Compound  Space group  Case  lab value  Theory  Calculated lowest direct band-gap energy E_dir [eV]
ZnO  P3m1, trigonal  +1.2% (0001) biaxial strain  unstrained ZnO (wurtzite, P63mc): band gap = 3.37 eV (bulk)  PBEsol  0.632